Calculated properties

| crystal | space group | system | functional | remark | result |
|---|---|---|---|---|---|
| wurtz-stannite Cu<sub>2</sub>S<sub>4</sub>SiZn | - | niobium replacing silicon (Nb<sub>Si</sub>), 1 of 4 replaced | r2SCAN meta-GGA | - | net spin magnetisation per cell 1 μB; largest local spin magnetic moment μ<sub>spin</sub> 0.641 μB |
| AlCa<sub>3</sub>O | Pm-3m, No. 221 | iron replacing aluminum (Fe<sub>Al</sub>), with 25% iron | r2SCAN meta-GGA | - | density of states within about 0.4 eV of the Fermi energy 0.468 states/eV per atom; spin polarisation near the Fermi level 1.72 %; net spin magnetisation per cell 5.753 μB; largest local spin magnetic moment μ<sub>spin</sub> 3.599 μB |
| Al<sub>5</sub>NiRh<sub>6</sub> | Cmmm, No. 65 | - | DFT (PBEsol) | - | density of states within about 0.4 eV of the Fermi energy 0.537 states/eV per atom; spin polarisation near the Fermi level -25.62 %; largest local spin magnetic moment μ<sub>spin</sub> 0.538 μB |
| Cu2InSn | Pmmn | (001) surface, 7.1 Å film | SOGGA | doubtful: it includes the strain energy of another functional's geometry | γ<sub>surf</sub> 0.99 J/m^2 |
| PdNb2S6 | C2/m | - | DFT-LDA | - | density of states within about 0.4 eV of the Fermi energy 0.176 states/eV per atom |
| HNbPo<sub>2</sub> | R3m, No. 160 | - | rVV10 | - | harmonic average of the effective mass of holes over crystal directions 0.350 m_0; G<sub>Hill</sub> 23.12 GPa; VRH Young's modulus 59.01 GPa; elastic modulus C<sub>11</sub> 123.5 GPa; elastic modulus C<sub>12</sub> 41.81 GPa |
| CsLi2H3O3 | P21/m | P substituting for O (site 2 of 3), 16.7% P | evGW0@r2SCAN | - | calculated energy separation between the highest filled and lowest empty states 3.210 eV |
| SeTe | P2<sub>1</sub>2<sub>1</sub>2<sub>1</sub>, No. 19 | (010) surface, d<sub>slab</sub> = 6.6 Å | r2SCAN meta-GGA | - | electron affinity 4.15 eV |